Calculations on the reaction Hf(C2H5)3* + Cl* + C2H6(g) → Hf(C2H5)4* + HCl(g) at a top Hf atom (originally bonded to 4 O and 3 Cl) on chlorinated monoclinic HfO2(-111) surface at a Cl coverage of 9.2 nm⁻² (1.31 nm² supercell) with ωB97M-V//r2SCAN+rVV10 (remark: not checked against measurements; includes the strain of a crowded layer; may include a rearrangement of the surface) yield a reaction energy of the ligand's uptake of 2.64 eV.
With HSE06-D3(BJ)//r2SCAN+rVV10, we obtain for the reaction Si* + F* + CH3OH(g) → Si(OCH3)* + HF(g) at a top Si atom (originally bonded to 3 O and 1 F) on a-SiO2 with 4.1 F/nm² (1.45 nm² supercell) (remark: not checked against measurements; one patch of a glass that a learned potential made) a reaction energy of the ligand's uptake of 0.27 eV.
With RPBE//r2SCAN+rVV10, we obtain for the reaction Zr* + F* + Sn(acac)2(g) → Zr(acac)* + SnF(acac)(g) at a top Zr atom (originally bonded to 6 F) on β-ZrF4(100) surface (1.54 nm² supercell) (remark: not checked against measurements) a reaction energy of the ligand's uptake of -0.54 eV.
With rev-vdW-DF2//r2SCAN+rVV10, we obtain for the reaction Al* + PMe3(g) → Al(PMe3)* at a top Al atom (originally bonded to 5 F) on α-AlF3(11-20) (1.39 nm² supercell) (remark: not checked against measurements) a reaction energy of the ligand's uptake of -1.57 eV.
Calculations on the reaction Hf(C2H5)3* + F* + C2H6(g) → Hf(C2H5)4* + HF(g) at a top Hf atom (originally bonded to 6 F) on (100) HfF4 (1.52 nm² supercell) with HSE06-D3(BJ)//r2SCAN+rVV10 (remark: not checked against measurements) yield a reaction energy of the ligand's uptake of 4.16 eV.
Calculations on the reaction Al* + F* + SiI4(g) → AlI* + SiFI3(g) at a top Al atom (originally bonded to 4 F and 2 O) on AlOF (amorphous) (after surface restructuring, in a cell of 1.39 nm²) with RPBE//r2SCAN+rVV10 (remark: not checked against measurements; one site of one small amorphous model) yield a reaction energy of the ligand's uptake of 0.16 eV.
Calculations on the reaction AlCl* + F* + HCl(g) → AlCl2* + HF(g) at a top Al atom (originally bonded to 2 O and 2 F) on a-Al2O3 with 7.2 F/nm² (1.11 nm² supercell) with RPBE//r2SCAN+rVV10 (remark: not checked against measurements; a state may be metastable; one patch of a glass that a learned potential made; the surface is metastable, as it has a lower form) yield a reaction energy of the ligand's uptake of 0.24 eV.
Calculations on the reaction Ni(CO)* + CO(g) → Ni(CO)2* at the added Ni atom (originally bonded to 4 Cl) on NiCl2(10-14) with one added NiCl2 unit (1.44 nm² supercell) with r2SCAN+rVV10 (remark: not checked against measurements; another spin state is close in energy) yield a reaction energy of the ligand's uptake of -0.82 eV.
With RPBE//r2SCAN+rVV10, we obtain for the reaction Al* + F* + HCl(g) → AlCl* + HF(g) at a top Al atom (originally bonded to 3 N and 3 F) on AlN(0001), with three F for every four top Al atoms (1.33 nm² supercell) (remark: not checked against measurements; the polar slab has an unscreened field) a reaction energy of the ligand's uptake of 0.12 eV.
Calculations on the reaction Y(OCH3)2* + F* + Si(CH3)3(OCH3)(g) → Y(OCH3)3* + SiF(CH3)3(g) at a top Y atom (originally bonded to 8 F) on (010) YF3 (1.66 nm² supercell) with HSE06-D3(BJ)//r2SCAN+rVV10 (remark: not checked against measurements; a state may be metastable) yield a reaction energy of the ligand's uptake of 0.37 eV.
With r2SCAN+rVV10, we obtain for the reaction Zn* + F* + HCOOH(g) → Zn(HCOO)* + HF(g) at a top Zn atom (originally bonded to 5 F) on (110) ZnF2 (1.65 nm² supercell) (remark: not checked against measurements) a reaction energy of the ligand's uptake of -0.61 eV.
Calculations on the reaction In(OCH3)* + CH3OH(g) → In(OCH3)2* + H* (on O) at a top In atom (originally bonded to 5 O) on bare bixbyite In2O3(111) (1.78 nm² cell) with HSE06-D3(BJ)//r2SCAN+rVV10 (remark: not checked against measurements; a state may be metastable) yield a reaction energy of the ligand's uptake of -1.52 eV.
Calculations on the reaction Ga* + F* + HCOOH(g) → Ga(HCOO)* + HF(g) at a top Ga atom (originally bonded to 5 F) on five-coordinate site of GaF3(01-12) (2.01 nm² supercell) with ωB97M-V//r2SCAN+rVV10 (remark: not checked against measurements) yield a reaction energy of the ligand's uptake of -1.15 eV.
Calculations on the reaction Hf* + PEt3(g) → Hf(PEt3)* at a top Hf atom (originally bonded to 6 F) on (100) HfF4 (1.52 nm² supercell) with ωB97M-V//r2SCAN+rVV10 (remark: not checked against measurements) yield a reaction energy of the ligand's uptake of -2.00 eV.
With ωB97M-V//r2SCAN+rVV10, we obtain for the reaction Hf(acac)* + F* + Sn(acac)2(g) → Hf(acac)2* + SnF(acac)(g) at a top Hf atom (originally bonded to already come out onto the surface, 6.3 Å from its site, and has 6 F) on fluorinated (-111)-oriented slab of monoclinic HfO2 with 18.3 × 10¹⁴ fluorine atoms per cm² (after surface restructuring, in a cell of 1.31 nm²) (remark: not checked against measurements; the surface has many rebuilt forms, and lower ones may exist; the surface is metastable, as it has a lower form) a reaction energy of the ligand's uptake of -1.04 eV.
Calculations on the reaction Sc(CH3)* + F* + Al(CH3)3(g) → Sc(CH3)2* + AlF(CH3)2(g) at a top Sc atom (originally bonded to 6 F) on ScF3 (100) facet at its site of sixfold coordination (1.62 nm² supercell) with RPBE//r2SCAN+rVV10 (remark: not checked against measurements) yield a reaction energy of the ligand's uptake of 1.29 eV.
Calculations on the reaction Ga* + F* + Hacac(g) → Ga(acac)* + HF(g) at a top Ga atom (originally bonded to 3 F and 2 O) on fluorinated β-Ga2O3(010) with 11.6×10¹⁴ F/cm² (1.37 nm² supercell) with RPBE//r2SCAN+rVV10 (remark: not checked against measurements; the surface is metastable, as it has a lower form) yield a reaction energy of the ligand's uptake of -0.10 eV.
With r2SCAN+rVV10, we obtain for the reaction Co* + CH3CN(g) → Co(CH3CN)* at a top Co atom (originally bonded to 5 Cl) on (10-14) CoCl2 (1.49 nm² supercell) (remark: not checked against measurements) a reaction energy of the ligand's uptake of -0.83 eV.
With rev-vdW-DF2//r2SCAN+rVV10, we obtain for the reaction Zn(NMe2)* + F* + Ga(NMe2)3(g) → Zn(NMe2)2* + GaF(NMe2)2(g) at a top Zn atom (originally bonded to 4 F and 1 O) on F-terminated wurtzite ZnO(10-10) with 11.9 F/nm² (1.34 nm² supercell) (remark: not checked against measurements; the last uptake includes an O atom's return to its site; the surface is metastable, as it has a lower form) a reaction energy of the ligand's uptake of -0.50 eV.